First-principles data

HSE06 on r2SCAN geometries run on InGaZnO4 (amorphous), 24 Zn atoms, quenched structure 7, no defects (remark: such values missed their lab check; a learned potential made the glass) finished: average magnitude of the ⁶⁷Zn quadrupole coupling constant C_Q over all Zn atoms = 21.7 MHz, ⟨abs(C_Q)⟩ of ⁶⁷Zn over the 17 sites with 4 Zn–O bonds each = 22.3 MHz, ⟨abs(C_Q)⟩ of ⁶⁷Zn over the 5 sites with 5 Zn–O bonds each = 20.2 MHz